With r²SCAN ΔSCF on r²SCAN+rVV10 geometries, we obtain for a surface Ru atom (bonded to O and 9 Ru, and to O of the adsorbate; 1.1 Å below the adsorbate-free surface's top heavy atom) beside intact adsorbed 2,2,6,6-tetramethyl-3,5-heptanedione (enol) on Ru(0001), with a quarter layer of O in hcp hollows (2×2) (coverage 0.57 per nm²) (remark: its lab check passed, but had no case like this) a BE(Ru 3d5/2) relative to the Fermi edge with single-line experimental calibration of 280.10 eV, a Ru 3d5/2 binding energy shift relative to the substrate peak of 0.10 eV, a Ru 3d5/2 XPS shift due to initial-state effects, measured from the substrate's own peak of 0.18 eV and a final-state contribution to the Ru 3d5/2 core-level shift relative to the substrate peak of -0.08 eV.